| formula | system | functional | remark | ΔE_ZPE‡ (forward, H) [eV] | zero-point energy correction to the forward activation energy, with deuterium [eV] | ZPE correction to the reverse activation energy (H) [eV] | ZPE correction to the reverse activation energy (D) [eV] | ΔE_ZPE (reaction, H) [eV] | ZPE correction to the reaction energy (D) [eV] |
|---|---|---|---|---|---|---|---|---|---|
| an N dangling bond (backed by two Si) near the interface of nitrided SiO2 on Si0.75Ge0.25(110) strained to Si | 0.3 Å into the amorphous SiO2 from interface 2, total charge +1, reaction: N-H + H on an anion → bare N + H2 | r²SCAN | one path at one site in one model; only H's modes are counted; not checked against measurements | -0.362 | -0.256 | -0.089 | -0.063 | -0.273 | -0.193 |
| an O vacancy near the interface of SiO2 on the polar faces of 4H-SiC | 0.9 Å into the amorphous SiO2 from interface 1, the Si face, (0001), of 4H-SiC against SiO2, total charge +1, reaction: Si-H-Si → Si-Si + H on a nearby anion | r²SCAN | one path at one site in one model; the products have a lower arrangement; only H's modes are counted; not checked against measurements | -0.073 | -0.052 | -0.138 | -0.098 | 0.065 | 0.046 |
| an O vacancy near the interface of SiO2 on Si(001) | 1.3 Å into the amorphous SiO2 from interface 1, total charge +1, reaction: Si-H-Si → Si-Si + H on a nearby anion | r²SCAN | one path at one site in one model; the products have a lower arrangement; only H's modes are counted; not checked against measurements | -0.079 | -0.056 | -0.158 | -0.112 | 0.080 | 0.056 |
| missing O atom near the interface of amorphous HfO2 with amorphous InGaZn4O7 | 1.8 Å into the amorphous InGaZn4O7 from interface 1, total charge 0, reaction: the O vacancy + H2 → 2 H on its cations | r²SCAN | one path at one site in one model; more than one step, with one saddle converged; only H's modes are counted, with one too many at the saddle; not checked against measurements | -0.052 | -0.037 | -0.006 | -0.004 | -0.046 | -0.032 |
| O vacancy near the interface of La-doped HfO2/SiO2 on Si(001) | 1.8 Å into the amorphous HfO2 from interface 2, the first interface of SiO2 with HfO2, total charge +1, reaction: H in the O vacancy → the vacancy + H on a nearby anion | r²SCAN | one path at one site in one model; the products have a lower arrangement; only H's modes are counted; not checked against measurements | 0.009 | 0.006 | -0.086 | -0.061 | 0.094 | 0.067 |
| host Hf-O bond close to the interface of an amorphous HfO2 film on amorphous InGa3Zn2O8 | 3.0 Å into the amorphous HfO2 from interface 1, total charge 0, reaction: Hf-O + H2O → Hf-OH + H-O | r²SCAN | one path at one site in one model; a route with other bond changes is lower; may include a change elsewhere in the stack; the reactants have a lower arrangement; the products have a lower arrangement; only H's modes are counted, with one too many at the saddle; not checked against measurements | -0.008 | -0.006 | 0.018 | 0.013 | -0.026 | -0.018 |